Simulation summary

transition-state theory on r²SCAN+rVV10 predicts that bis(ethylbenzene)molybdenum adsorbed on a full inhibitor layer of trimethoxy(propyl)silane (bound by Si(nPr)(OMe)3 → SiC5H13O2* + CH3O*; 1.7 per nm²) on clean TiN(100) (1.78 nm² surface unit cell, gas-phase pressure of 10 Pa) (remark: not checked against measurements; with estimated vibrations) has a log10 of the equilibrium fractional coverage by the intact molecule at 250 °C, ignoring reactions of -9.3.

HSE predicts that the Ni(i) defect in 4H-silicon carbide (4H polytype, charge +1, spin 1/2, about Cs symmetry, nucleus: C with 4 Si at 1.85 to 2.00 Å and 1 Ni at 1.95 Å, 1.95 Å from the atom with the most spin, mean of 2 alike) has an isotropic ¹³C hyperfine coupling constant of 3.54 MHz, a ¹³C anisotropic hyperfine parameter b (A∥ = a + 2b) of 5.71 MHz, a N↑ − N↓ in the atom's Voronoi cell of 0.038 electrons, a net s-electron spin within the atom's projector augmented-wave sphere of 0.001 electrons and an integrated p spin density inside the atomic PAW sphere of 0.022 electrons.

rev-vdW-DF2 predicts that atomic titanium adsorbed on suspended monolayer 2H-WS2 subjected to 4% equibiaxial tension has a stable charge state at midgap Fermi level of 0.00 e.

transition-state theory on rev-vdW-DF2//r²SCAN+rVV10 gives HfCl4 adsorbed on a full inhibitor layer of butylphosphonic acid (bound by BuPO3H2 + OH* → PC4H10O3* + H2O; 5.6 per nm²), less one molecule per cell, on Cu2O(100) with 5.6 bridging OH per nm² (a model of copper's native oxide) (1.43 nm² cell, gas at 10 Pa) (remark: not checked against measurements; the adsorbed precursor has a lower state, perhaps behind a barrier; the reference layer relaxed to a lower form; with estimated vibrations) a log10 of the equilibrium fractional coverage by the intact molecule at 250 °C, ignoring reactions of -9.3.

r²SCAN+rVV10 on r²SCAN geometries predicts that cleavage along a (111) plane doped with S at Si sites in silicon (space group Fd-3m, cubic) (S areal density 1.95 nm⁻², i.e. 1 per 4 in-plane primitive cells, uncharged cell, interlayer spacing 2.36 Å at the cut) (remark: not checked against measurements) has a change in unrelaxed cleavage energy per S atom with respect to the pristine crystal of -0.51 eV, a σ_max of the rigid traction–separation curve (estimated at the r²SCAN peak position) of 23.3 GPa and a relative change in peak traction compared with the pure crystal, estimated at the r2SCAN peak opening of 2.4 %.

RPBE ΔSCF on r²SCAN+rVV10 geometries predicts that a C atom (bonded to 2 H and 2 C) of intact adsorbed (2,4-dimethylpentadienyl)(ethylcyclopentadienyl)ruthenium on clean RuAl(110) (adsorbed at an areal density of 1.00/nm²) (remark: not checked against measurements; partly dissociated, with a bond stretched by over 18%) has a core-level C 1s binding-energy shift (relative to C bonded to 2 H and 2 C in gaseous Ru(EtCp)(dmpd), after adding the adsorbate-free surface's work function) of -1.00 eV.

HSE06 ΔSCF on r²SCAN+rVV10 geometries predicts that an N atom (in C9H17N2O3Zr; bonded to 2 C and Zr, and to Zr of the surface; one of 2 alike) of the adsorbed product of the step O-Zr(C5H5)(NMe2)2* + O3 → O-Zr(NMe2)2(C5H5O3)* (earlier: ZrCp(NMe2)3 binds at O-H and loses NMe2 as HNMe2) on hydroxylated m-ZrO2(-111) slab with 4.5 bridge-bonded OH per nm² of surface (adsorbed at an areal density of 0.75/nm²) (remark: its lab check passed, but had no case like this; the product may have lower forms) has a N 1s binding energy (referenced to the vacuum level of the adsorbate-free surface, calibrated to one measured line) of 402.68 eV.

transition-state theory on optB88-vdW//r²SCAN+rVV10 predicts that MoO2Cl2 adsorbed on a full inhibitor layer of trimethoxy(propyl)silane (bound by Si(nPr)(OMe)3 + H* → SiC5H13O2* + CH4O; 2.0 per nm²), less one molecule per cell, on amorphous TiO2 with 4.1×10¹⁴ OH/cm² (cell footprint 1.46 nm²) (remark: not checked against measurements; one patch of a glass that a learned potential made; with estimated vibrations) has an Arrhenius E_des for intact molecular desorption at 400 °C of 1.20 eV, a log10 of the first-order rate constant for molecular desorption in s⁻¹ at 250 °C of 5.9, a log10 of the first-order rate constant for molecular desorption in s⁻¹ at 400 °C of 8.5 and a log10 of the first-order rate constant for molecular desorption in s⁻¹ at 550 °C of 10.1.

r²SCAN+rVV10 predicts that t-phase ZrO2 (space group P42/nmc) with 3.12 cation% Sr and 3.12 cation% W (stress-free, Zr30SrWO64 SQS supercell, one configuration) (remark: not checked against measurements) has an average ion-clamped dielectric constant ε_∞ of 5.07.

LAK ΔSCF on r²SCAN geometries gives a Zn atom (neighbours O at 1.98, 1.98, 2.04, 2.08 and 2.43 Å; nearest metal Zn at 2.90 Å) in amorphous In-Ga-Zn-O (In:Ga:Zn = 5:1:6) (no defects, quench #4) (remark: not checked against measurements; a learned potential made the glass) a Zn 2p core-level shift (CLS) from the mean Zn binding energy in the pristine film of 0.08 eV.

rev-vdW-DF2 gives C2H6 adsorbed on Al-terminated γ-TiAl(110) (remark: this method missed its lab check) an adsorbate binding energy (negative = attractive) of -0.19 eV and a reaction energy of formation from gaseous CH4 and gaseous H2 of 0.52 eV.

scalar-relativistic LDA gives an isolated neutral Mn–Rh atom pair (lowest-lying state found, measured from the free-atom dissociation limit) (remark: not checked against measurements) a pair potential V(r) at r = 0.25 Å of 11380.9 eV, a pair potential V(r) at r = 0.3 Å of 7339.6 eV, a pair potential V(r) at r = 0.35 Å of 4919.7 eV, a pair potential V(r) at r = 0.4 Å of 3425.1 eV, a pair potential V(r) at r = 0.45 Å of 2447.3 eV and a pair potential V(r) at r = 0.5 Å of 1795.5 eV.

GGA-PBEsol gives dinickel silicide (space group Pnma, orthorhombic) (remark: not checked against measurements) an energy of formation of a Schottky defect per formula unit in the dilute limit of 2.93 eV, an energy to form two complementary antisites, unbound and far apart of 3.24 eV, a Ni Frenkel pair formation energy for well-separated defects of 4.21 eV and a Si Frenkel pair formation energy for well-separated defects of 5.92 eV.

transition-state theory on optB88-vdW//r²SCAN+rVV10 gives the reaction imidazole → C3H3N2* + H* (by C-H scission) on bare Cu(111) slab (0.88 nm² surface unit cell, gas-phase pressure of 10 Pa) (remark: r2SCAN+rVV10 missed its lab check on sticking probabilities) an Arrhenius E_a of the reaction from the adsorbed state at 250 °C of 1.12 eV, a decadic logarithm of the rate coefficient in s⁻¹ for reaction out of the adsorbed state at 250 °C of 1.7, a decadic logarithm of the reverse reaction rate constant, k in s⁻¹, at 250 °C of 4.3 and a log10 of the probability of reaction per gas-surface collision at 250 °C of -7.5.

r²SCAN with half a core hole gives an O atom (of a hydroxyl; neighbours Ga at 1.86 Å (which has 4 O), In at 2.31 Å (6 O), Zn at 2.39 Å (5 O); H at 0.973 Å; 0.97 Å from the defect) at interstitial H (charge +1; as a hydroxyl; nearest metals Ga at 2.4 Å, In at 2.5 Å, Zn at 2.8 Å, Ga at 2.9 Å and In at 3.4 Å) in amorphous In-Ga-Zn-O (In:Ga:Zn = 2:2:1) (broadening of 1 eV, energy axis shifted so the ZnO peak matches experiment) (remark: not checked against measurements; a learned potential made the glass) an O K-edge XANES peak height (absolute cross section, peak 1 of 3) of 1.17 Mb, an O K-edge absorption cross section at the 2nd of 3 peaks of 0.93 Mb and an oxygen K-edge X-ray absorption cross section at peak 3 of 3 of 1.26 Mb.

r²SCAN+rVV10 predicts that polar o-ZrO2 with 3.12% of the cations replaced by Ba and 1.56% of the O sites left vacant as compensation ((001) thin film under +1% biaxial strain, one quasirandom Zr31BaO63 supercell) has a Q_Bader(Ba), mean of 1.54 e, a Q_Bader(Zr), mean of 2.69 e and a Q_Bader(O), mean of -1.35 e.